Calculated properties

bare Cu(111), reaction C6H5S* + H2O → PhSH + OH* at a full inhibitor layer of benzenethiol (bound by PhSH → C6H5S* + ½ H2; 5.4 per nm²), 1.48 nm² cell
functional: rev-vdW-DF2//r2SCAN+rVV10
remark: r2SCAN+rVV10 missed its lab check on layers' densities and losses; includes a rearrangement of the surface
activation barrier from the adsorbed state: 0.62 eV

pristine (100) surface of TiN, reaction ZrCp(NMe2)3 → Zr(NMe2)3* + C5H5* (ZrCp(NMe2)3 = (cyclopentadienyl)tris(dimethylamido)zirconium), 1.16 nm² cell
functional: RPBE//r2SCAN+rVV10
remark: r2SCAN+rVV10 missed its lab check on barriers; crowded by its periodic images; from a constrained structure, not a true saddle
activation barrier from the adsorbed state: 0.75 eV

4H-SiC(0001), with one OH on each top Si atom, reaction Ru(PhEt)(Et-chd) → Ru(PhEt)* + Et-chd (with further changes of bonds; Ru(PhEt)(Et-chd) = (1-ethyl-1,4-cyclohexadiene)(ethylbenzene)ruthenium), 0.98 nm² cell
functional: rev-vdW-DF2//r2SCAN+rVV10
remark: r2SCAN+rVV10 missed its lab check on barriers; a lower path may exist; crowded by its periodic images; from a constrained structure, not a true saddle; on the hexagonally stacked one of this polytype's two terraces
activation barrier from the adsorbed state: 2.82 eV

Si(100)-(2×1), with one OH and one H on each dimer, and every OH on the same side of the row, reaction O-H* + HfCp(NMe2)3 → O-Hf(C5H5)(NMe2)2* + HNMe2 (HfCp(NMe2)3 = (cyclopentadienyl)tris(dimethylamido)hafnium), 1.18 nm² cell
functional: rev-vdW-DF2//r2SCAN+rVV10
remark: r2SCAN+rVV10 missed its lab check on barriers
activation barrier from the adsorbed state: -0.02 eV
transition-state level, with the zero of energy at the separated reactants: -0.90 eV

β-Si3N4(0001) with 6.0 OH and 6.0 NH per nm², carrying the product of O-H* + Mo(C6H6)2 → O-Mo(C6H6)(C6H6·H)*, reaction Mo(C6H6)(C6H6·H)* + H2 → MoH(C6H6)(C6H6·H)* + H* (with that H on an atom that held the fragment), 1.50 nm² cell
functional: HSE06-D3(BJ)//r2SCAN+rVV10
remark: not checked against measurements; a higher saddle may lie on the way; a lower path may exist; the slab has a lower form
activation barrier from the adsorbed state: 0.98 eV
transition-state level, with the zero of energy at the separated reactants: 0.88 eV

clean tungsten (110) surface, reaction C8H18O3P* + H2 → OctPO3H2 + H* at a full inhibitor layer of octylphosphonic acid (bound by OctPO3H2 → PC8H18O3* + ½ H2; 5.4 per nm²), 1.48 nm² cell
functional: r2SCAN+rVV10
remark: this method missed its lab check on layers' densities and losses
activation barrier from the adsorbed state: 1.14 eV
transition-state level, with the zero of energy at the separated reactants: 0.89 eV
reaction energy to the adsorbed products, relative to the separated reactants: 0.87 eV
reaction energy to the fully separated products, referenced to the separated reactants: 2.89 eV
energy of desorption of the volatile product: 2.02 eV

amorphous Al$_2$O$_3$ with 7.2 OH per nm² after the reaction O-H* + Ru(C$_6$H$_6$)(chd) → O-Ru(C$_6$H$_6$)(chd·H)*, reaction Ru(C6H6)(chd·H)* + H2 → RuH(C6H6)* + chd·H2, 1.11 nm² cell
functional: rev-vdW-DF2//r2SCAN+rVV10
remark: not checked against measurements; a higher saddle may lie on the way; a lower path may exist; one patch of a glass that a learned potential made; the slab has a lower form
activation barrier from the adsorbed state: 0.74 eV
transition-state level, with the zero of energy at the separated reactants: 0.63 eV

NH$_2$-covered SiO$_2$(101) in the α-cristobalite phase with an areal density of 4.9 NH$_2$/nm², reaction Ru(tmm)(CO)3 → Ru(tmm)(CO)2* + CO (Ru(tmm)(CO)3 = tricarbonyl(trimethylenemethane)ruthenium), 1.63 nm² cell
functional: ωB97M-V//r2SCAN+rVV10
remark: r2SCAN+rVV10 missed its lab check on barriers; a lower path may exist; the slab has a lower form; the surface is metastable, as it has a lower form
activation barrier from the adsorbed state: 1.53 eV
transition-state level, with the zero of energy at the separated reactants: 0.93 eV

bare Ru(10-10), reaction Hf(NMe2)4 → Hf(NMe2)3* + NMe2* (Hf(NMe2)4 = tetrakis(dimethylamido)hafnium) at a full inhibitor layer of aniline (bound by aniline → C6H6N* + ½ H2; 3.3 per nm²), 0.92 nm² cell
functional: rev-vdW-DF2//r2SCAN+rVV10
remark: not checked against measurements; crowded by its periodic images; its electronic state is in doubt; r2SCAN+rVV10's magnetism here may be an artefact; the inhibitors move aside, over an unknown barrier
activation barrier from the adsorbed state: 2.95 eV

clean cobalt (0001) surface, reaction Ru(acac)2(CO)2 → C12H13O6Ru* + H* (by C-H scission; Ru(acac)2(CO)2 = bis(acetylacetonato)dicarbonylruthenium), 1.47 nm² cell
functional: RPBE//r2SCAN+rVV10
remark: r2SCAN+rVV10 missed its lab check on barriers; a higher saddle may lie on the way; an unconfirmed saddle; crowded by its periodic images; the adsorbed molecule has a nearly broken bond
activation barrier from the adsorbed state: 0.25 eV

hydrogen-passivated Si$_{0.5}$Ge$_{0.5}$(100)-(2×1) surface with a single H on every dimer atom, reaction Ge-H* + SiH3Cl → Ge-SiH3* + HCl, 1.22 nm² cell
functional: rev-vdW-DF2//r2SCAN+rVV10
remark: r2SCAN+rVV10 missed its lab check on barriers; one random arrangement of the alloy
activation barrier from the adsorbed state: 1.56 eV
transition-state level, with the zero of energy at the separated reactants: 1.29 eV

a-HfO$_2$ slab with 6.7 surface OH per nm², reaction [C5H7O2]* + MoCl5 → Cl* + [C5H7O2]MoCl4* at a full inhibitor layer of acetylacetone (enol) (bound by Hacac + OH* → C5H7O2* + H2O; 3.3 per nm²), 1.19 nm² cell
functional: optB88-vdW//r2SCAN+rVV10
remark: not checked against measurements; an electron may have moved between the precursor and the surface; one patch of a glass that a learned potential made; the adsorbed precursor is ionized, so this holds only at about one per cell
activation barrier from the adsorbed state: 1.46 eV

distorted bare cubic TaN(100) surface, reaction MoO2(acac)2 → C10H13MoO6* + H* (by C-H scission, with the H going to the surface's N; MoO2(acac)2 = bis(acetylacetonato)dioxomolybdenum), 1.54 nm² cell
functional: rev-vdW-DF2//r2SCAN+rVV10
remark: r2SCAN+rVV10 missed its lab check on barriers; a structure isn't fully relaxed; crowded by its periodic images; its electronic state is in doubt; other bonds change too; the adsorbed molecule has a nearly broken bond; the ideal slab's distortion is peculiar to this cell
activation barrier from the adsorbed state: 1.05 eV

Mo(110) + (2×1)-O(3-fold hollow) at θ = 1/2, reaction Ru(EtCp)2 → C14H17Ru* + H* (by C-H scission, on the surface's metal atoms; Ru(EtCp)2 = bis(ethylcyclopentadienyl)ruthenium), 1.12 nm² cell
functional: optB88-vdW//r2SCAN+rVV10
remark: r2SCAN+rVV10 missed its lab check on barriers
activation barrier from the adsorbed state: 0.79 eV
transition-state level, with the zero of energy at the separated reactants: -0.38 eV

a-Si$_2$N$_2$O with NH$_2$, OH and NH surface densities of 1.7, 3.4 and 3.4 nm⁻², reaction N-H* + Ru(PhEt)(Et-chd) → N-Ru(PhEt)(Et-chd·H)* (Ru(PhEt)(Et-chd) = (1-ethyl-1,4-cyclohexadiene)(ethylbenzene)ruthenium), 1.18 nm² cell
functional: ωB97M-V//r2SCAN+rVV10
remark: r2SCAN+rVV10 missed its lab check on barriers; a lower path may exist; its edge-sharing tetrahedra may be unusually reactive; one patch of a glass that a learned potential made; the slab has a lower form
activation barrier from the adsorbed state: 1.84 eV
transition-state level, with the zero of energy at the separated reactants: 0.72 eV

amorphous Ta$_2$O$_5$ surface with an OH density of 4.7 nm⁻² and chemisorbed O-MoO$_2$(acac)* formed when MoO$_2$(acac)2 reacts at O-H* and releases Hacac, reaction MoO2(acac)* + H2 → MoHO(OH)(acac)*, 1.27 nm² cell
functional: HSE06-D3(BJ)//r2SCAN+rVV10
remark: not checked against measurements; one patch of a glass that a learned potential made; the precursor's own reaction is doubtful; the reference surface relaxed to a lower form; the slab has a lower form
activation barrier from the adsorbed state: 1.74 eV
transition-state level, with the zero of energy at the separated reactants: 1.60 eV
reaction energy to the adsorbed products, relative to the separated reactants: 0.74 eV